NbTa2N3 in P-6, neutral Ta antisite on the Nb site (Ta(Nb)), 36-atom supercell, referenced to the pure elements | DFT (PBE) | formation enthalpy: -0.01 eV
Ga2MgO4 in R3m, neutral O vacancy (V(O)) (site 2 of 4), 28-atom supercell, referenced to the pure elements | DFT (PBEsol) | formation enthalpy: 5.37 eV